Calculations on a two-dimensional (2D) nanosheet of Hf₂ZrS₃Se₃ (space group P31m) (3-layer stack) with r2SCAN meta-GGA (remark: doubtful) yield an ionization potential of 6.2 eV.
Calculations on the (112̄0) Ga₃AlPAs₃ surface (space group P3m1) (film thickness 4.0 Å) with HISS+SOC yield an ionization potential of 6.3 eV.